{"formula": "Ni9ZnGa2", "sg": "P4/mmm", "case": "Co at the Ni position (site 3 of 4), 1-in-36 replacement", "xc": "PBEsol", "density of electronic states g(E) within roughly 0.4 eV on either side of the Fermi level [states/eV per atom]": 1.102, "degree of spin polarisation around E_F [%]": -31.36, "total spin moment per cell [μ_B]": 11.89, "largest local magnetic moment (spin contribution) [μ_B]": 1.410}